{"compound": "single ruthenium solute atom on a substitutional site 3.7 Å below the (100) surface of rhodium", "method": "BEEF-vdW on rescaled rev-vdW-DF2 geometries", "remark": "the same calculation in rev-vdW-DF2 missed its lab check on pure metals", "ΔE_sub (Ru from Ru(s), Rh to Rh(s)) [eV]": 0.07}
{"compound": "beta-Si3N4", "system": "point defect Fe_i, spin-polarized, total moment 2 μB at charge state -2 and 1 μB at charge state -3", "method": "HISS", "remark": "the same atoms are lower as another defect; may be a broken-symmetry spin state", "mass-weighted displacement ΔQ between charge states -2 and -3 [amu^½ Å]": 2.59, "ΔR_max between charge states -2 and -3 [Å]": 0.26}
{"compound": "gas-phase dissociative ionization e⁻ + GeMe(OH)2 → GeMe(OH)⁺ + OH + 2 e⁻", "method": "B2GP-PLYP-D3(BJ)//ωB97X-D3(BJ)", "remark": "not checked against measurements", "thermochemical threshold at 0 K [eV]": 11.16}
{"compound": "bare monoclinic HfO2(-111)", "system": "surface Hf atom (bonded to 5 O, and to 2 F of the adsorbate; 0.4 Å below the adsorbate-free surface's top heavy atom) beside reacted XeF2 (split into Xe (on Hf) and 2 × F (on Hf)), coverage 0.76 per nm²", "method": "PBEsol ΔSCF on r²SCAN+rVV10 geometries", "remark": "its lab check passed, but had no case like this; its calibration, in a metal, may not carry over; other products may be lower; less sure for a transition metal in a compound", "E_B(Hf 4f7/2) (adsorbate-free surface E_vac = 0, calibrated to one experimental line) [eV]": 21.28}